Simulation summary

With PBE0-D3(BJ)//ωB97X-D3(BJ), we obtain for gaseous HfI3 (name: hafnium triiodide) (remark: not checked against measurements) a vertical ionization potential of 7.38 eV and an ionization energy (adiabatic) of 7.25 eV.
With PBE0-D3(BJ)//ωB97X-D3(BJ), we obtain for gaseous FeOBr2 (name: dibromooxoiron) (remark: not checked against measurements) a vertical ionization potential of 10.25 eV, an adiabatic ionization potential with rearrangement of the cation of 9.45 eV, a vertical electron affinity of 3.47 eV, an adiabatic EA of 4.05 eV and a vertical detachment energy of the anion of 4.38 eV.